First-principles data

Task: estimate the r2SCAN result for Zr2Ta2CoIrSi4 in C222.
Answer: lattice constant a 5.470 Å, unit cell dimension b 10.86 Å, c lattice constant 5.457 Å, D_calc 9.301 g cm⁻³ and mean NN distance 2.495 Å

Q: What does HSE06 give for Rb2OsO2F4 in C2/m (strained +0.75% in shear between [010] and [100])?
A: The theoretical Eg^dir is 3.181 eV.

Task: estimate the r2SCAN result for MgHe2TiF6 in Fm-3m.
Answer: D_calc 2.811 g cm⁻³, mean NN distance 2.053 Å, lattice constant a 7.713 Å and mean distance between the magnesium site and the 6 closest atoms 1.986 Å

Task: estimate the r2SCAN result for AgCuSc2Se4 in I-42m.
Answer: me* 1.73 m_0

Q: What does r2SCAN give for SrAuGa3 in I4mm (constrained to the SrNiGa3 lattice)?
A: The ρλ figure of merit for c-axis transport is 16.65 10⁻¹⁶ Ω m².

Task: estimate the LDA result for MoP2 in C2/m.
Answer: D(E) averaged from about 0.2 eV below to about 0.2 eV above EF 0.217 states/eV per atom

Task: estimate the revTPSS result for LaIn2 in Imma (remark: doubtful: it includes the strain energy of another functional's geometry).
Answer: E_form -0.55 eV per atom

Q: What does r2SCAN give for Na2AsH in I4mm?
A: The E_form is -0.45 eV per atom.

Q: What does DD-r²SCANH+SOC give for CsCdTlF4 in I4mm (constrained to the CsMgTlF4 lattice)?
A: The theoretical band gap is 6.24 eV.

Q: What does PBEsol give for MoPd4 in I4/m?
A: The lowest zone-center optical phonon frequency (negative if imaginary) is 150.6 cm-1.

Task: estimate the r²SCAN+rVV10 result for Ca2Ge4AsP3 in Pm (+4.5% shear strain between [010] and [001]) (remark: without LO-TO splitting).
Answer: highest optical phonon frequency at Γ 315 cm-1

Task: estimate the PBEsol result for Au2MgSiO4 in C2/m.
Answer: bulk modulus B 172 GPa